Simulation summary

formula & space group & case & functional & result \\
\hline
Cu$_{3}$Ru & No. 47 & at the lattice parameters of RuIr$_{3}$ & r²SCAN & electronic density of states near the Fermi level (within about 0.2 eV) 0.910 states/eV per atom; average v$_{F}$ 3.213 10⁵ m/s; Drude plasma energy ħω_p averaged over directions 4.878 eV; ρ × λ (directional average) 8.800 10⁻¹⁶ Ω m² \\
AuIrHf$_{4}$ & No. 123 & ε = +3% along [001], all other strain components zero & TPSS & electronic density of states near the Fermi level (within about 0.2 eV) 0.528 states/eV per atom \\
Ag$_{3}$Au & No. 139 & -1% biaxial strain parallel to (001) & r2SCAN+D3(BJ)-ATM & electronic density of states near the Fermi level (within about 0.2 eV) 0.248 states/eV per atom; average v$_{F}$ 13.49 10⁵ m/s; energy relative to the unstrained structure 1.237 meV/atom; direction-averaged in-plane stress σ$_{ip}$ (positive for tension) -1.118 GPa \\
NiRuCoAl & No. 47 & - & PBEsol+SOC & electronic density of states near the Fermi level (within about 0.2 eV) 1.087 states/eV per atom; largest single-site spin moment (m$_{max}$) 1.678 Bohr magnetons; max. abs. orbital moment on a single atom 0.101 Bohr magnetons \\